Calculations on tetragonal La2Ag4Al3Si in P-4m2 with r2SCAN yield a formation energy from the elements of -0.35 eV/atom.
Calculations on monoclinic SbNbO4 in C2/c with PBEsol yield a formation energy from the elements of -2.17 eV/atom.
Calculations on monoclinic C2H6Zn in P21/c with optB88-vdW yield a formation energy from the elements of -0.08 eV/atom.
With r2SCAN+rVV10+SOC, we obtain for Cd3Zn5S6Te2 in P3m1 a formation energy from the elements of -0.78 eV/atom.
With SevenNet-0 (machine-learned potential), we obtain for trigonal Sn3Zn3Se4Te2 in P3m1 a formation energy from the elements of -0.43 eV/atom.
Calculations on Ti5Cu3Ga2 in P3m1 with rev-vdW-DF2 (remark: doubtful: it includes the strain energy of another functional's geometry) yield a formation energy from the elements of -0.04 eV/atom.
Calculations on hexagonal Ti4PbC2Se in P-6m2 with optB86b-vdW (remark: doubtful: it includes the strain energy of another functional's geometry) yield a formation energy from the elements of -0.92 eV/atom.
With PBEsol, we obtain for triclinic ZnIn3AsSe4 in P1 (P1 order with 44% unlike pairs) a formation energy from the elements of -0.47 eV/atom.